DFT-r2SCAN predicts that the (20-25) surface of Ta6Zn7 [R-3m] has a work function of 4.26 eV. DFT-r2SCAN predicts that the (100) face of C15 Pd₂Ca has a work function of 3.43 eV. DFT-r2SCAN predicts that the (101̄0) face of TaSc₃N₄ [P6₃/mmc] has a work function of 2.92 eV. DFT-r2SCAN gives the (103) face of CuAl2-type NiTa₂ (NSP calculation) a work function of 4.16 eV. DFT-r2SCAN predicts that the (102̄) face of SnTe₅ [P2/m] has a work function of 4.74 eV. DFT-r2SCAN gives the (100) face of IrBiO₄ [C2/c] a work function of 4.01 eV. DFT-r2SCAN predicts that the (101) face of MnP-type PdGe has a work function of 4.83 eV. r²SCAN+rVV10 gives the (011̄3) face of Cd₂Na₇ [P3̄m1] a work function of 2.79 eV. r²SCAN+rVV10 predicts that the (120) surface of Sr5In2Bi6 [Pbam] has a work function of 3.52 eV. r²SCAN+D4 predicts that the (011̄2) face of PtB [R3̄m] has a work function of 5.22 eV. DFT-r2SCAN gives the (01-12) surface of MoAl5 [R-3c] a work function of 4.17 eV. DFT-r2SCAN predicts that the (112) face of ErB₂C₂ [P4/mbm] has a work function of 2.71 eV.